Formula & Space group & Theory & Remark & Result & expt. \\
\hline
Sc3GeC & Pm-3m & DFT (r2SCAN) & - & interband imaginary permittivity ε″ at 3 eV 12; interband imaginary permittivity ε″ at 5 eV 9.7 & - \\
BaFe4Sb12 & Im-3 & DFT (r2SCAN) & - & electron occupation of the 5p subshell per antimony atom 3.4; Sb 5p-band center vs. E$_{F}$ (occupied states) -3.11 eV & - \\
La$_{2}$NiO$_{6}$Tl & #14 & r2SCAN+U shifted to the HSE06 gap & - & refractive index n (λ → ∞) 2.44; optical permittivity ε$_{opt}$ 5.95; RI at 589 nm 2.96; birefringence in the long-wavelength limit 0.225; birefringence at 589 nm 0.537; threshold energy for direct absorption of 1 per micrometer 2.04 eV & - \\
GaNi$_{2}$V & #123 & DFT (r2SCAN) & - & electron occupation of the 3d subshell per nickel atom 8.8; Ni 3d-band center vs. E$_{F}$ (occupied states) -2.50 eV; electron occupation of the 3d subshell per vanadium atom 3.9; V 3d-band center vs. E$_{F}$ (occupied states) -2.14 eV; electron occupation of the 4s subshell per gallium atom 1.1; Ga 4s-band center vs. E$_{F}$ (occupied states) -7.88 eV & - \\
LuNbO$_{4}$ & #13 & r2SCAN+SOC & - & electronic band gap at the r2SCAN+SOC level 3.81 eV & - \\
CrF$_{8}$Pb$_{2}$Sr & #2 & r2SCAN+U & - & size of the spin moment per chromium atom with spin-orbit interaction included 3.06 μ_B; total spin moment M$_{spin}$ with spin–orbit coupling (SOC) 4.00 μB per formula unit & - \\
Ag$_{2}$F$_{6}$PdZn & #14 & r2SCAN+SOC & - & magnitude of the valence-band spin splitting 0.00 meV; VB spin-splitting coefficient α 0.00 eV Å; spin splitting of the conduction band 0.00 meV; spin-splitting strength α in the conduction band 0.00 eV Å & - \\
Cu$_{3}$Zn$_{7}$ & #12 & DFT (r2SCAN) & - & resistivity–mean free path product along the worst axis 8.97 ×10⁻¹⁶ Ω m² & - \\
CaLi$_{2}$Te$_{4}$U & #10 & hybrid DFT (HSE06) & - & calculated electronic band gap 1.52 eV & - \\
Ag(C6H4N2)2(NO3) & C2 & r2SCAN+rVV10 & - & C–H nearest-neighbor distance 1.08 Å; C–N nearest-neighbor distance 1.16 Å; O–N nearest-neighbor distance 1.25 Å; d$_{NN}$(C–C) 1.38 Å; Ag–N nearest-neighbor distance 2.20 Å & - \\
Ra$_{2}$S$_{6}$U & #137 & hybrid DFT (HSE06) & - & calculated minimum vertical gap between the valence and conduction bands 2.22 eV & - \\
SrCu2F8 & C2/m & r2SCAN+rVV10 shifted to the HSE06 gap & - & RI at 589 nm (4° from the c axis) 1.42; refractive index nearly perpendicular to (100) at a wavelength of 589 nm 1.74; real part of the refractive index for E ∥ b at 589 nm 1.76 & - \\
FrAt2 & C2/m & r2SCAN+rVV10 & - & conduction-band effective mass 0.23 m₀ & - \\
C$_{2}$GaSTi$_{4}$ & #187 & DFT (r2SCAN) & metallic, and in good metals electrons carry most of the heat & electronic heat conductivity λ$_{e}$ at 300 K by the Wiedemann–Franz–Lorenz law 37 W m-1 K-1; Pugh ratio (K/G) 1.26; longitudinal sound velocity 8.20 km/s; transverse elastic wave velocity v$_{t}$ 5.09 km/s; mean sound speed 5.61 km/s; Debye temp. 710 K; minimal lattice thermal conductivity (k$_{min}$) 1.8 W m-1 K-1 & - \\
GaLaPdZn$_{2}$ & #44 & DFT (r2SCAN) & - & average Bader volume of La 22.7 Å3; average Bader volume of Pd 21.7 Å3; average Bader volume of Zn 17.2 Å3; average Bader volume of Ga 18.7 Å3 & - \\
BaMg2(PO4)2 & R-3 & DFT (r2SCAN) & - & shear modulus μ 55.7 GPa; Young's modulus (Y) 135 GPa; Poisson ratio 0.21; ρ 3.97 g/cc; bulk modulus under hydrostatic loading 65.5 GPa; A^U 1.1 & - \\
Ba$_{2}$O$_{8}$Pb$_{3}$ & #12 & DFT (r2SCAN) & - & shear modulus μ 27.8 GPa; Young's modulus (Y) 75.3 GPa; Poisson ratio 0.36; ρ 7.37 g/cc; bulk modulus under hydrostatic loading 85.6 GPa; A^U 1.0 & - \\
Aurivillius-phase Bi$_{2}$O$_{9}$SrTa$_{2}$ & #36 & GW (G0W0 from r2SCAN) & - & calculated minimum vertical gap between the valence and conduction bands 4.21 eV; quasi-particle pole strength at the valence band top 0.77; quasiparticle weight at the conduction band minimum 0.81; calculated energy gap including spin-orbit interaction 4.17 eV; calculated smallest same-k valence-to-conduction gap with SOC 4.22 eV & band gap = 3.94 eV (photoconductivity) \\
AlCo$_{4}$Ge & #26 & DFT (r2SCAN) & - & volume 11.5 Å³ per atom & - \\
CsI$_{6}$Li$_{2}$Y & #1 & r2SCAN+rVV10 & - & average Bader volume of Cs 41.3 Å3; average Bader volume of Li 4.3 Å3; average Bader volume of Y 16.1 Å3; average Bader volume of I 55.5 Å3 & - \\
GeLaPRu$_{2}$ & #107 & DFT (r2SCAN) & - & V$_{zz}$(P) 4.13 ×10²¹ V/m²; EFG asymmetry (P) 0.00 & - \\
Co3CuGa4 & P4/mmm & DFT (r2SCAN) & - & Co–Ga nearest-neighbor distance 2.46 Å; Cu–Ga nearest-neighbor distance 2.58 Å & - \\
AuCu$_{4}$Pd$_{3}$ & #123 & DFT (r2SCAN) & metallic, and in good metals electrons carry most of the heat & Pugh ratio (K/G) 3.98; longitudinal sound velocity 4.39 km/s; transverse elastic wave velocity v$_{t}$ 1.90 km/s; mean sound speed 2.15 km/s; Debye temp. 269 K; minimal lattice thermal conductivity (k$_{min}$) 0.80 W m-1 K-1 & - \\
F$_{9}$Fe$_{2}$Ra$_{2}$Rb & #1 & r2SCAN+U shifted to the HSE06 gap & - & threshold energy for direct absorption of 1 per micrometer 6.02 eV; calculated onset–gap separation (E$_{onset}$ − E$_{gap}$) 2.06 eV; threshold energy for direct absorption of 10 per micrometer 7.87 eV; α$_{direct}$ at λ = 589 nm 0.00 per μm; ideal solar cell efficiency for a 0.5 μm thick absorber with direct absorption only 0.0 % & - \\